DFT results

[r²SCAN] amorphous In-Zn-O with In:Zn = 5:1, O atom (bonded to 3 In and 1 Zn; to 3 In without the defect; 3.83 Å from the defect) at interstitial H (charge -1; as a hydroxyl; nearest metals In at 2.6 Å, In at 3.0 Å, In at 3.0 Å, In at 3.3 Å and In at 3.3 Å) (remark: not checked against measurements; a learned potential made the glass; the structure isn't a minimum in HSE06; it may ionize in a larger cell; metals trap two of the electrons, and in HSE06 such forms are almost never as stable as charge +1; includes a lasting rearrangement of the glass; without the cell's charged background, about 0.2 eV higher per unit of positive charge; with the core hole its sign may differ): initial-state oxygen 1s core-electron binding energy minus its mean value in the film without defects = 0.62 eV, change in the atom's initial-state O 1s binding energy on introducing the defect = 0.83 eV
[r²SCAN] a-InGaZnO4, O atom (bonded to 1 In, 1 Ga and 1 Zn; 3.22 Å from the defect) at an O vacancy with one H 2.2 Å away (charge -1; as H on metal; the missing O was bonded to 1 Ga and 2 Zn; the metals nearest to the vacant site are Zn at 1.6 Å, Ga at 1.7 Å, Zn at 1.7 Å, Zn at 2.7 Å and Zn at 3.3 Å) (remark: not checked against measurements; a learned potential made the glass; it may ionize in a larger cell; metals trap two of the electrons, and in HSE06 such forms are almost never as stable as charge +1; without the cell's charged background, about 0.2 eV higher per unit of positive charge; with the core hole its sign may differ): initial-state oxygen 1s core-electron binding energy minus its mean value in the film without defects = -0.48 eV, change in the atom's initial-state O 1s binding energy on introducing the defect = -0.29 eV
[r²SCAN] amorphous Ga-Zn oxide (Ga:Zn = 2:1), O atom (bonded to 3 Ga and 1 Zn; to 2 Ga and 1 Zn without the defect; 3.12 Å from the defect) at an O vacancy (charge +2; the missing O was bonded to 2 Ga and 1 Zn; nearest metals Ga at 1.9 Å, Ga at 2.0 Å, Zn at 2.0 Å, Zn at 3.2 Å and Ga at 3.3 Å) (remark: not checked against measurements; a learned potential made the glass; includes a lasting rearrangement of the glass; without the cell's charged background, about 0.2 eV higher per unit of positive charge; with the core hole its sign may differ): initial-state oxygen 1s core-electron binding energy minus its mean value in the film without defects = 0.29 eV, change in the atom's initial-state O 1s binding energy on introducing the defect = -0.03 eV
[r²SCAN] amorphous In-Zn-O with In:Zn = 2:1, O atom (bonded to 2 In and 2 Zn; 3.83 Å from the defect) at an O vacancy (charge +2; the missing O was bonded to 1 In and 3 Zn; nearest metals Zn at 1.8 Å, Zn at 2.0 Å, In at 2.7 Å, Zn at 2.7 Å and In at 3.3 Å) (remark: not checked against measurements; a learned potential made the glass; without the cell's charged background, about 0.2 eV higher per unit of positive charge; with the core hole its sign may differ): initial-state oxygen 1s core-electron binding energy minus its mean value in the film without defects = 0.36 eV, change in the atom's initial-state O 1s binding energy on introducing the defect = 0.07 eV
[r²SCAN] amorphous 2:3:1 indium-gallium-zinc oxide, O atom (bonded to 3 Ga; to 2 Ga and 1 Zn without the defect; 3.19 Å from the defect) at an O vacancy holding two H (charge +2; as one H on metal and a hydroxyl; the missing O was bonded to 1 In and 2 Ga; nearest metals Ga at 1.9 Å, In at 1.9 Å, Ga at 3.1 Å, Ga at 3.2 Å and Ga at 3.6 Å) (remark: not checked against measurements; a learned potential made the glass; includes a lasting rearrangement of the glass; without the cell's charged background, about 0.2 eV higher per unit of positive charge; with the core hole its sign may differ): initial-state oxygen 1s core-electron binding energy minus its mean value in the film without defects = -0.14 eV, change in the atom's initial-state O 1s binding energy on introducing the defect = 0.42 eV
[r²SCAN] amorphous 4:1:1 indium-gallium-zinc oxide, O atom (bonded to 2 In, 1 Ga and 1 Zn; 3.99 Å from the defect) at interstitial H (charge -1; as a hydroxyl; nearest metals In at 2.6 Å, In at 2.7 Å, In at 2.8 Å, Zn at 3.2 Å and In at 3.2 Å) (remark: not checked against measurements; a learned potential made the glass; it may ionize in a larger cell; metals trap two of the electrons, and in HSE06 such forms are almost never as stable as charge +1; without the cell's charged background, about 0.2 eV higher per unit of positive charge; with the core hole its sign may differ): initial-state oxygen 1s core-electron binding energy minus its mean value in the film without defects = 0.41 eV, change in the atom's initial-state O 1s binding energy on introducing the defect = -0.09 eV
[r²SCAN] a-Ga2O3, O atom (neighbours Ga at 1.85 Å (which has 4 O), Ga at 1.85 Å (5 O), Ga at 2.06 Å (4 O); 2.12 Å from the defect) at an O vacancy holding two H (charge 0; as two H on metals; the missing O was bonded to 3 Ga; nearest metals Ga at 1.6 Å, Ga at 2.0 Å, Ga at 2.1 Å, Ga at 3.0 Å and Ga at 3.6 Å) (remark: not checked against measurements; a learned potential made the glass; with the core hole its sign may differ): initial-state oxygen 1s core-electron binding energy minus its mean value in the film without defects = -0.06 eV, change in the atom's initial-state O 1s binding energy on introducing the defect = 0.49 eV
[r²SCAN] amorphous Ga-Zn-O with Ga:Zn = 1:5, O atom (bonded to 4 Zn; 3.79 Å from the defect) at an O vacancy (charge +2; the missing O was bonded to 1 Ga and 3 Zn; nearest metals Zn at 2.0 Å, Zn at 2.4 Å, Zn at 2.6 Å, Ga at 2.6 Å and Zn at 3.0 Å) (remark: not checked against measurements; a learned potential made the glass; without the cell's charged background, about 0.2 eV higher per unit of positive charge; with the core hole its sign may differ): initial-state oxygen 1s core-electron binding energy minus its mean value in the film without defects = 0.44 eV, change in the atom's initial-state O 1s binding energy on introducing the defect = 0.47 eV
[r²SCAN] amorphous Ga-Zn oxide (Ga:Zn = 1:1), O atom (bonded to 2 Ga and 1 Zn; to 2 Ga and 2 Zn without the defect; 1.77 Å from the defect) at interstitial H (charge +1; as a hydroxyl; nearest metals Ga at 2.3 Å, Ga at 2.3 Å, Zn at 2.4 Å, Ga at 2.7 Å and Zn at 3.0 Å) (remark: not checked against measurements; a learned potential made the glass; includes a lasting rearrangement of the glass; without the cell's charged background, about 0.2 eV higher per unit of positive charge; with the core hole its sign may differ): initial-state oxygen 1s core-electron binding energy minus its mean value in the film without defects = -0.12 eV, change in the atom's initial-state O 1s binding energy on introducing the defect = -0.19 eV
[r²SCAN] amorphous 1:4:1 indium-gallium-zinc oxide, O atom (bonded to 1 In and 2 Ga; 3.71 Å from the defect) at interstitial H (charge +1; as a hydroxyl; nearest metals Ga at 2.4 Å, Ga at 2.4 Å, Zn at 2.4 Å, Ga at 2.8 Å and Zn at 3.1 Å) (remark: not checked against measurements; a learned potential made the glass; without the cell's charged background, about 0.2 eV higher per unit of positive charge; with the core hole its sign may differ): initial-state oxygen 1s core-electron binding energy minus its mean value in the film without defects = 0.54 eV, change in the atom's initial-state O 1s binding energy on introducing the defect = 0.39 eV
[r²SCAN] amorphous In-Ga-O with In:Ga = 1:1, O atom (bonded to 1 In and 2 Ga; 3.36 Å from the defect) at an O vacancy holding one H (charge +1; as H on metal; the missing O was bonded to 3 In and 1 Ga; nearest metals In at 2.5 Å, In at 2.5 Å, In at 2.7 Å, Ga at 2.7 Å and In at 3.0 Å) (remark: not checked against measurements; a learned potential made the glass; includes a lasting rearrangement of the glass; without the cell's charged background, about 0.2 eV higher per unit of positive charge; with the core hole its sign may differ): initial-state oxygen 1s core-electron binding energy minus its mean value in the film without defects = 0.64 eV, change in the atom's initial-state O 1s binding energy on introducing the defect = 0.30 eV
[r²SCAN] amorphous Ga-Zn-O with Ga:Zn = 5:1, O atom (bonded to 2 Ga; 3.73 Å from the defect) at interstitial H (charge +1; as a hydroxyl; nearest metals Ga at 2.3 Å, Zn at 2.4 Å, Zn at 2.8 Å, Ga at 3.0 Å and Ga at 3.3 Å) (remark: not checked against measurements; a learned potential made the glass; without the cell's charged background, about 0.2 eV higher per unit of positive charge; with the core hole its sign may differ): initial-state oxygen 1s core-electron binding energy minus its mean value in the film without defects = 0.01 eV, change in the atom's initial-state O 1s binding energy on introducing the defect = 0.01 eV
[r²SCAN] amorphous In-Zn-O with In:Zn = 1:2, O atom (bonded to 1 In and 3 Zn; 3.42 Å from the defect) at an O vacancy holding one H (charge +1; as H on metal; the missing O was bonded to 2 In and 2 Zn; nearest metals Zn at 1.9 Å, In at 2.3 Å, Zn at 2.6 Å, In at 2.7 Å and Zn at 3.1 Å) (remark: not checked against measurements; a learned potential made the glass; without the cell's charged background, about 0.2 eV higher per unit of positive charge; with the core hole its sign may differ): initial-state oxygen 1s core-electron binding energy minus its mean value in the film without defects = 0.29 eV, change in the atom's initial-state O 1s binding energy on introducing the defect = 0.04 eV
[r²SCAN] amorphous In-Ga-O with In:Ga = 1:2, O atom (of a hydroxyl; neighbours Ga at 1.85 Å (which has 4 O), In at 2.20 Å (6 O); H at 1.003 Å; 1.0 Å from the defect) at interstitial H (charge +1; as a hydroxyl; nearest metals Ga at 2.4 Å, Ga at 2.5 Å, In at 2.6 Å, Ga at 2.9 Å and In at 3.3 Å) (remark: not checked against measurements; a learned potential made the glass; includes a lasting rearrangement of the glass; without the cell's charged background, about 0.2 eV higher per unit of positive charge; with the core hole its sign may differ): initial-state oxygen 1s core-electron binding energy minus its mean value in the film without defects = 0.18 eV, change in the atom's initial-state O 1s binding energy on introducing the defect = -0.10 eV
[r²SCAN] amorphous In-Ga-O with In:Ga = 2:1, O atom (bonded to 4 In; 3.05 Å from the defect) at an O vacancy (charge +2; the missing O was bonded to 2 In and 1 Ga; nearest metals Ga at 2.0 Å, In at 2.3 Å, In at 2.6 Å, Ga at 2.9 Å and Ga at 3.7 Å) (remark: not checked against measurements; a learned potential made the glass; without the cell's charged background, about 0.2 eV higher per unit of positive charge; with the core hole its sign may differ): initial-state oxygen 1s core-electron binding energy minus its mean value in the film without defects = -0.04 eV, change in the atom's initial-state O 1s binding energy on introducing the defect = 0.10 eV
[r²SCAN] amorphous 3:2:1 indium-gallium-zinc oxide, O atom (bonded to 1 In, 1 Ga and 1 Zn; 3.46 Å from the defect) at an O vacancy (charge +2; the missing O was bonded to 1 In, 2 Ga and 1 Zn; nearest metals In at 2.3 Å, Ga at 2.3 Å, Ga at 2.4 Å, Zn at 2.9 Å and Ga at 3.0 Å) (remark: not checked against measurements; a learned potential made the glass; without the cell's charged background, about 0.2 eV higher per unit of positive charge; with the core hole its sign may differ): initial-state oxygen 1s core-electron binding energy minus its mean value in the film without defects = -0.17 eV, change in the atom's initial-state O 1s binding energy on introducing the defect = 0.20 eV
[r²SCAN] amorphous In-Ga-Zn oxide (In:Ga:Zn = 10:1:1), O atom (bonded to 3 In and 1 Ga; 2.85 Å from the defect) at interstitial H (charge -1; as a hydroxyl; nearest metals In at 2.5 Å, In at 2.7 Å, In at 2.8 Å, Ga at 2.8 Å and Ga at 2.9 Å) (remark: not checked against measurements; a learned potential made the glass; it may ionize in a larger cell; metals trap two of the electrons, and in HSE06 such forms are almost never as stable as charge +1; without the cell's charged background, about 0.2 eV higher per unit of positive charge; with the core hole its sign may differ): initial-state oxygen 1s core-electron binding energy minus its mean value in the film without defects = -0.55 eV, change in the atom's initial-state O 1s binding energy on introducing the defect = -0.59 eV
[r²SCAN] amorphous In-Ga-Zn oxide (In:Ga:Zn = 3:1:1), O atom (bonded to 1 In, 1 Ga and 2 Zn; 3.01 Å from the defect) at an O vacancy holding one H (charge +1; as H on metal; the missing O was bonded to 3 In; nearest metals In at 2.0 Å, In at 2.1 Å, In at 2.3 Å, Zn at 2.8 Å and Ga at 3.3 Å) (remark: not checked against measurements; a learned potential made the glass; includes a lasting rearrangement of the glass; without the cell's charged background, about 0.2 eV higher per unit of positive charge; with the core hole its sign may differ): initial-state oxygen 1s core-electron binding energy minus its mean value in the film without defects = 0.17 eV, change in the atom's initial-state O 1s binding energy on introducing the defect = 0.11 eV
[r²SCAN] amorphous 2:1:3 indium-gallium-zinc oxide, O atom (bonded to 3 In and 1 Ga; to 2 In and 1 Ga without the defect; 3.64 Å from the defect) at an O vacancy with one H 3.6 Å away (charge -1; as H on metal; the missing O was bonded to 1 In, 2 Ga and 1 Zn; the metals nearest to the vacant site are Ga at 1.3 Å, In at 1.7 Å, Zn at 2.7 Å, Ga at 3.1 Å and Zn at 3.3 Å) (remark: not checked against measurements; a learned potential made the glass; metals trap two of the electrons, and in HSE06 such forms are almost never as stable as charge +1; without the cell's charged background, about 0.2 eV higher per unit of positive charge; with the core hole its sign may differ): initial-state oxygen 1s core-electron binding energy minus its mean value in the film without defects = -0.68 eV, change in the atom's initial-state O 1s binding energy on introducing the defect = -0.06 eV
[r²SCAN] amorphous 1:1:4 indium-gallium-zinc oxide, O atom (bonded to 1 In, 1 Ga and 2 Zn; 3.91 Å from the defect) at an O vacancy holding one H (charge +1; as H on metal; the missing O was bonded to 2 In and 2 Zn; nearest metals In at 1.9 Å, Zn at 2.0 Å, Zn at 2.2 Å, In at 3.0 Å and Ga at 3.0 Å) (remark: not checked against measurements; a learned potential made the glass; without the cell's charged background, about 0.2 eV higher per unit of positive charge; with the core hole its sign may differ): initial-state oxygen 1s core-electron binding energy minus its mean value in the film without defects = 0.21 eV, change in the atom's initial-state O 1s binding energy on introducing the defect = 0.12 eV
[r²SCAN] amorphous In-Ga-O with In:Ga = 3:1, O atom (bonded to 3 In and 1 Ga; 4.00 Å from the defect) at interstitial H (charge +1; as a hydroxyl; nearest metals In at 2.6 Å, Ga at 2.6 Å, Ga at 2.7 Å, In at 2.9 Å and In at 2.9 Å) (remark: not checked against measurements; a learned potential made the glass; without the cell's charged background, about 0.2 eV higher per unit of positive charge; with the core hole its sign may differ): initial-state oxygen 1s core-electron binding energy minus its mean value in the film without defects = 0.43 eV, change in the atom's initial-state O 1s binding energy on introducing the defect = 0.13 eV
[r²SCAN] amorphous In-Zn-O with In:Zn = 1:3, O atom (bonded to 2 In and 2 Zn; 2.73 Å from the defect) at interstitial H (charge +1; as a hydroxyl; nearest metals Zn at 2.4 Å, Zn at 2.5 Å, In at 2.6 Å, In at 2.7 Å and In at 2.7 Å) (remark: not checked against measurements; a learned potential made the glass; without the cell's charged background, about 0.2 eV higher per unit of positive charge; with the core hole its sign may differ): initial-state oxygen 1s core-electron binding energy minus its mean value in the film without defects = -0.14 eV, change in the atom's initial-state O 1s binding energy on introducing the defect = 0.01 eV
[r²SCAN] amorphous 1:3:2 indium-gallium-zinc oxide, O atom (bonded to 2 In and 2 Zn; 3.78 Å from the defect) at interstitial H (charge +1; as a hydroxyl; nearest metals Zn at 2.5 Å, Zn at 2.5 Å, In at 2.6 Å, In at 2.7 Å and In at 2.8 Å) (remark: not checked against measurements; a learned potential made the glass; without the cell's charged background, about 0.2 eV higher per unit of positive charge; with the core hole its sign may differ): initial-state oxygen 1s core-electron binding energy minus its mean value in the film without defects = -0.19 eV, change in the atom's initial-state O 1s binding energy on introducing the defect = 0.22 eV
[r²SCAN] amorphous Ga-Zn oxide (Ga:Zn = 1:2), O atom (bonded to 1 Ga and 2 Zn; 3.88 Å from the defect) at an O vacancy holding one H (charge +1; as H on metal; the missing O was bonded to 1 Ga and 3 Zn; nearest metals Ga at 1.8 Å, Zn at 2.3 Å, Zn at 2.4 Å, Zn at 2.5 Å and Zn at 3.6 Å) (remark: not checked against measurements; a learned potential made the glass; without the cell's charged background, about 0.2 eV higher per unit of positive charge; with the core hole its sign may differ): initial-state oxygen 1s core-electron binding energy minus its mean value in the film without defects = -0.16 eV, change in the atom's initial-state O 1s binding energy on introducing the defect = -0.12 eV